First-principles data

At the scalar-relativistic MP2 level, the isolated neutral As–Lu diatomic system (lowest electronic state found, head-on collision, by centre-of-mass energy) (remark: not checked against measurements) shows a distance of closest approach (at 1000 eV) of 0.664 Å.
According to r2SCAN ΔSCF, an O atom (neighbours Zn at 2.04 Å (which has 4 O), In at 2.06 Å (5 O), In at 2.25 Å (5 O), Zn at 2.27 Å (4 O); 2.63 Å from the defect) at interstitial H (charge -1; as H on metal; nearest metals Ga at 1.7 Å, Zn at 1.7 Å, In at 3.0 Å, Ga at 3.0 Å and In at 3.2 Å) in amorphous In-Ga-Zn oxide (In:Ga:Zn = 2:2:1) (remark: not checked against measurements; a learned potential made the glass; usually not the lowest form at this charge; includes a lasting rearrangement of the glass; without the cell's charged background, about 0.2 eV higher per unit of positive charge) has a core-level O 1s binding-energy shift (relative to its element's mean in the defect-free film) of -0.29 eV.
According to RPBE on rescaled rev-vdW-DF2 geometries, one Ru atom filling a monovacancy 1.2 Å beneath the Rh(110) surface (remark: the same calculation in rev-vdW-DF2 missed its lab check on pure metals) has a substitution energy (Ru taken from solid Ru, Rh returned to solid Rh) of 0.04 eV and a segregation energy (from the like site 5.2 Å deep, negative if this site is favored) of 0.00 eV.
At the r2SCAN+rVV10 level, dicarbonyl(cyclopentadienyl)(ethyl)ruthenium adsorbed on a full inhibitor layer of acetic acid (bound by AcOH + NH2* → C2H3O2* + NH3; 4.3 per nm²), less one molecule per cell, on non-crystalline Si3N4 with 4.3 surface NH2 and 4.3 surface NH per square nanometer (1.16 nm² cell) (remark: one patch of a glass that a learned potential made; the slab has a lower form) shows a shortest distance from the molecule's H to an inhibitor's O of 2.33 Å, a height of the precursor's Ru above the undisturbed layer's top heavy atom of 0.8 Å and a net Bader charge of the adsorbed molecule of -0.01 e.
At the r²SCAN level, an O atom (bonded to 2 In and 1 Ga; to 3 In and 1 Ga without the defect; 2.74 Å from the defect) at interstitial H (charge -1; as a hydroxyl; nearest metals Ga at 2.4 Å, Ga at 2.5 Å, In at 2.7 Å, Ga at 2.8 Å and In at 3.0 Å) in In-Ga-O in the amorphous phase (In:Ga at. ratio 3:1) (remark: not checked against measurements; a learned potential made the glass; it may ionize in a larger cell; metals trap two of the electrons, and in HSE06 such forms are almost never as stable as charge +1; includes a lasting rearrangement of the glass; without the cell's charged background, about 0.2 eV higher per unit of positive charge; with the core hole its sign may differ) shows an initial-state O 1s binding-energy shift (relative to its element's mean in the defect-free film) of 0.08 eV and an initial-state O 1s binding-energy shift (relative to the same atom without the defect) of -0.33 eV.
At the rev-vdW-DF2 level, the reaction Ni(iPr-dad)* + O* → Ni(CH3CH(CH3)NCHCHNC(CH3)CH3)* + OH* on Ni(111) (iPr-dad: 1,4-diisopropyl-1,4-diazabutadiene) shows a C-H distance in the transition state (breaking bond) of 1.37 Å, a H-O distance in the transition state (forming bond) of 1.19 Å, a magnitude of the transition state's imaginary frequency (rigid slab) of 1263 cm-1, a net Bader charge on the adsorbate in the transition state of -0.76 e and a zero-point correction to the forward barrier of -0.17 eV.
According to DD-PBE0 on HSE06 geometries, interstitial N in 3C-SiC (F-43m) (3C polytype, charge 0, spin 1/2, about C2v symmetry, nucleus: C with 1 N at 1.38 Å and 2 Si at 1.79 Å, with the most spin) has an isotropic ¹³C hyperfine coupling a of 60.8 MHz, an axial ¹³C hyperfine coupling b (A∥ = a + 2b) of 65.4 MHz and a net spin on the atom (in its Voronoi cell) of 0.661 electrons.
According to r²SCAN, an O atom (bonded to 1 In and 3 Zn; 3.99 Å from the defect) at interstitial H (charge -1; as a hydroxyl; nearest metals Zn at 2.4 Å, Ga at 2.4 Å, Ga at 2.8 Å, Ga at 3.4 Å and Ga at 3.6 Å) in InGaZnO4 (amorphous, quench rate = 270 K/ps) (remark: such values missed their lab check; a learned potential made the glass; metals trap two of the electrons, and in HSE06 such forms are almost never as stable as charge +1; includes a lasting rearrangement of the glass) has a quadrupole coupling C_Q of ¹⁷O of -2.62 MHz and a field-gradient asymmetry η of 0.31.